Simulation summary

Calculations on the 119Sn Mössbauer spectrum of SnNi6Se2 (space group I4mm) with r2SCAN meta-GGA yield a chemical isomer shift of tin relative to SnO2 or CaSnO3 of 1.29 mm/s, a tin quadrupole splitting Δ of 0.14 mm/s, a Sn-site Vzz of -1.71 ×10²¹ V/m² and a (Vxx − Vyy)/Vzz at the Sn site of 0.03.

Calculations on the 119Sn Mössbauer spectrum of Cs4CaSn3Cl12 (space group Im-3m) with r²SCAN+rVV10 yield a chemical isomer shift of tin relative to SnO2 or CaSnO3 of 4.28 mm/s, a tin quadrupole splitting Δ of -0.39 mm/s, a Sn-site Vzz of 4.76 ×10²¹ V/m² and a (Vxx − Vyy)/Vzz at the Sn site of 0.00.

With r2SCAN meta-GGA, we obtain for the 119Sn Mössbauer spectrum of SnKCsF6 (space group P312) a chemical isomer shift of tin relative to SnO2 or CaSnO3 of -0.26 mm/s, a tin quadrupole splitting Δ of -0.15 mm/s, a Sn-site Vzz of 1.79 ×10²¹ V/m² and a (Vxx − Vyy)/Vzz at the Sn site of 0.00.

Calculations on the 119Sn Mössbauer spectrum of SnMgFr2 (space group Cmcm) with r2SCAN meta-GGA yield a chemical isomer shift of tin relative to SnO2 or CaSnO3 of 2.11 mm/s, a tin quadrupole splitting Δ of 0.32 mm/s, a Sn-site Vzz of -3.46 ×10²¹ V/m² and a (Vxx − Vyy)/Vzz at the Sn site of 0.91.

Calculations on the 119Sn Mössbauer spectrum of Ba2SnVO6 (space group I4/mmm) with r2SCAN meta-GGA yield a chemical isomer shift of tin relative to SnO2 or CaSnO3 of 0.10 mm/s, a tin quadrupole splitting Δ of -0.67 mm/s, a Sn-site Vzz of 8.07 ×10²¹ V/m² and a (Vxx − Vyy)/Vzz at the Sn site of 0.00.

With r2SCAN meta-GGA, we obtain for the 119Sn Mössbauer spectrum of SnInZn2Sr (space group I4mm) a chemical isomer shift of tin relative to SnO2 or CaSnO3 of 1.87 mm/s, a tin quadrupole splitting Δ of -0.31 mm/s, a Sn-site Vzz of 3.77 ×10²¹ V/m² and a (Vxx − Vyy)/Vzz at the Sn site of 0.00.

Calculations on the 119Sn Mössbauer spectrum of SnAgSeF (space group P4/nmm) with r2SCAN meta-GGA yield a chemical isomer shift of tin relative to SnO2 or CaSnO3 of 4.24 mm/s, a tin quadrupole splitting Δ of -0.46 mm/s, a Sn-site Vzz of 5.51 ×10²¹ V/m² and a (Vxx − Vyy)/Vzz at the Sn site of 0.00.

Calculations on the 119Sn Mössbauer spectrum of Sn2BaF6 (space group C2/c) with r2SCAN meta-GGA yield a chemical isomer shift of tin relative to SnO2 or CaSnO3 of 3.21 mm/s, a tin quadrupole splitting Δ of 2.22 mm/s, a Sn-site Vzz of -26.8 ×10²¹ V/m² and a (Vxx − Vyy)/Vzz at the Sn site of 0.09.

Calculations on the 119Sn Mössbauer spectrum of Sn2TeBr2 (space group R-3m) with r²SCAN+rVV10 yield a chemical isomer shift of tin relative to SnO2 or CaSnO3 of 3.92 mm/s, a tin quadrupole splitting Δ of -0.06 mm/s, a Sn-site Vzz of 0.69 ×10²¹ V/m² and a (Vxx − Vyy)/Vzz at the Sn site of 0.00.

Calculations on the 119Sn Mössbauer spectrum of Sr3Ca3SnS8 (space group R-3m) with r²SCAN+rVV10 yield a chemical isomer shift of tin relative to SnO2 or CaSnO3 of 1.07 mm/s, a tin quadrupole splitting Δ of -0.04 mm/s, a Sn-site Vzz of 0.52 ×10²¹ V/m² and a (Vxx − Vyy)/Vzz at the Sn site of 0.00.

Calculations on the 119Sn Mössbauer spectrum of SnAgMg6 (space group P-6m2) with r2SCAN meta-GGA yield a chemical isomer shift of tin relative to SnO2 or CaSnO3 of 2.18 mm/s, a tin quadrupole splitting Δ of -0.23 mm/s, a Sn-site Vzz of 2.80 ×10²¹ V/m² and a (Vxx − Vyy)/Vzz at the Sn site of 0.00.

Calculations on the 119Sn Mössbauer spectrum of SnSbO4 (space group I41md) with r2SCAN meta-GGA yield a chemical isomer shift of tin relative to SnO2 or CaSnO3 of 0.38 mm/s, a tin quadrupole splitting Δ of 0.50 mm/s, a Sn-site Vzz of -5.54 ×10²¹ V/m² and a (Vxx − Vyy)/Vzz at the Sn site of 0.77.

Calculations on the 119Sn Mössbauer spectrum of SnInPd2Sr (space group P4/nmm) with r2SCAN meta-GGA yield a chemical isomer shift of tin relative to SnO2 or CaSnO3 of 1.82 mm/s, a tin quadrupole splitting Δ of 0.02 mm/s, a Sn-site Vzz of -0.29 ×10²¹ V/m² and a (Vxx − Vyy)/Vzz at the Sn site of 0.00.

Calculations on the 119Sn Mössbauer spectrum of SnNiS (space group Pca21) with r2SCAN meta-GGA yield a chemical isomer shift of tin relative to SnO2 or CaSnO3 of 2.22 mm/s, a tin quadrupole splitting Δ of -1.27 mm/s, a Sn-site Vzz of 15.0 ×10²¹ V/m² and a (Vxx − Vyy)/Vzz at the Sn site of 0.33.

Calculations on the 119Sn Mössbauer spectrum of SnGaCa2 (space group P21/m) with r2SCAN meta-GGA yield a chemical isomer shift of tin relative to SnO2 or CaSnO3 of 1.88 mm/s, a tin quadrupole splitting Δ of -0.38 mm/s, a Sn-site Vzz of 4.61 ×10²¹ V/m² and a (Vxx − Vyy)/Vzz at the Sn site of 0.08.

With r²SCAN+rVV10, we obtain for the 119Sn Mössbauer spectrum of SnZrSe4 (space group Cmc21) a chemical isomer shift of tin relative to SnO2 or CaSnO3 of 2.46 mm/s, a tin quadrupole splitting Δ of 1.85 mm/s, a Sn-site Vzz of -22.1 ×10²¹ V/m² and a (Vxx − Vyy)/Vzz at the Sn site of 0.26.